Compound & Symmetry & System & Functional & Substitution energy [eV] \\
\hline
Ta4Nb3V & P4/mmm & Mo_{Nb} (14-fold site), on 1 of 12 sublattice sites & MACE-MPA-0 (machine-learned potential) & -0.34 \\